First-principles data

Q: What does RPBE//rev-vdW-DF2 give for scission of surface-bound SiI2(CH3)2 into surface-bound SiI2CH3 and CH3 on Cu(111) (remark: the path may rise further; only an estimate, as no saddle converged; further bonds break past the saddle; the top lies below the separated reactants or products)?
A: The energy of the transition state relative to the gas-phase reactant is 1.08 eV.

Task: estimate the rev-vdW-DF2 result for the elementary step SiH4* → SiH3* + H* on the Si termination of TaSi2(10-12) at 6.5 nm⁻² I precoverage (A = 1.53 nm²) (remark: this method missed its lab check on clean surfaces' barriers; the barrier may be far too high, as the path may not begin at the reactant's lowest pose; the surface itself rearranges; the layer rearranges into a higher form than its reference, and a lower one may exist; the search may have missed a lower arrangement of the layer; getting through the layer probably has a higher barrier).
Answer: energy of the transition state relative to the gas-phase reactant 0.88 eV

Q: What does rev-vdW-DF2 give for the reaction MoO2F2* → MoO2F* + F* on Mo(110) precovered with 10.7 CO per nm² (1.12 nm² cell) (remark: this method missed its lab check on clean surfaces' barriers; the barrier may be too high, as the path starts above the reactants' lowest state; the layer rearranges into a higher form than its reference, and a lower one may exist; any barrier to entering the layer is left out)?
A: The energy of the transition state relative to the gas-phase reactant is -1.01 eV.

Task: estimate the r2SCAN+rVV10//rev-vdW-DF2 result for the reaction TiCpCl3* → TiCl3* + (Cp)* on Al-terminated Al3Ti(110) precovered with 7.1 CH3 per nm² (1.4 nm² cell) (remark: the same calculation in rev-vdW-DF2 missed its lab check on clean surfaces' barriers; the layer has a lower arrangement that the search missed; the program warned about an electronic state; the layer rearranges into a lower form than its reference; the search may have missed a lower arrangement of the layer; the layer is metastable; only an estimate, as no saddle converged).
Answer: energy of the transition state relative to the gas-phase reactant 3.04 eV